O-site N with added H close to the a-HfO$_{2}$/a-InGaZn$_{4}$O$_{7}$ interface, 2.7 Å deep in a-InGaZn$_{4}$O$_{7}$, measured from interface 1 by HSE06 (remark: one site in one model; includes a wider rearrangement of the stack; the passivant doesn't stay bonded at the defect; not checked against measurements) → binding energy (positive if bound) relative to interstitial H 5.8 Å into the amorphous InGaZn4O7 (Fermi level at the VBM of amorphous InGaZn4O7) 0.59 eV